Computed values

Within hybrid DFT (HSE06), Ni on B's site in BN [F-43m] (charge -1, spin 1, about Cs symmetry, nucleus: B with 4 N at 1.51 to 1.59 Å, 2.58 Å from the atom with the most spin, mean of 2 alike) (remark: in a test radical the isotropic part was over 25% off the all-electron value) is found to have an A(¹¹B) principal value (smallest in magnitude) of 1.05 MHz, an intermediate-magnitude principal value of the ¹¹B hyperfine tensor of -2.22 MHz, a principal ¹¹B hyperfine coupling constant with the largest absolute value of -2.82 MHz and a core-polarization contribution to the ¹¹B isotropic hyperfine coupling constant of 0.26 MHz. Within hybrid DFT (HSE06), the (Al_Si–B_Si) defect complex in 3C-SiC (3C polytype, charge -1, spin 1/2, about Cs symmetry, nucleus: B with 4 C at 1.69 to 1.86 Å, part of the defect, 1.69 Å from the atom with the most spin) (remark: in a test radical the isotropic part was over 25% off the all-electron value) is found to have an A(¹¹B) principal value (smallest in magnitude) of -16.3 MHz, an intermediate-magnitude principal value of the ¹¹B hyperfine tensor of -22.0 MHz, a principal ¹¹B hyperfine coupling constant with the largest absolute value of -24.1 MHz and a core-polarization contribution to the ¹¹B isotropic hyperfine coupling constant of -0.81 MHz.